Calculations on a (001) slab of lead sesquioxide (Pb2O3) (P21/c, no. 14) (3.6 Å film) with r2SCAN yield an electron affinity (EA) of 4.42 eV. Calculations on AgAuBr4Cl2Cs2(100) (I4/mmm, no. 139) (7.5 Å film) with HSEsol yield an electron affinity (EA) of 4.85 eV. Calculations on an ultrathin sheet of F8MgO2V2 with r2SCAN yield an electron affinity (EA) of 6.40 eV. With HSE06, we obtain for F3Sn(001) (Fm-3m, no. 225) (8.7 Å film) an electron affinity (EA) of 3.72 eV. With HISS+SOC, we obtain for an ultrathin sheet of ordered HfS1.5Te0.5 (Pm, no. 6) (2 layers) (remark: doubtful: this k-mesh is coarse for a metal) an electron affinity (EA) of 4.85 eV. With TASK, we obtain for KS2Sc(11-20) (R-3m, no. 166) (9.5 Å film) an electron affinity (EA) of 1.94 eV. With r2SCAN, we obtain for an ultrathin sheet of sodium tin bromide (NaSnBr3) an electron affinity (EA) of 3.83 eV. With r2SCAN, we obtain for CdClO2Sb(010) (P21/m, no. 11) (6.0 Å film) an electron affinity (EA) of 3.11 eV.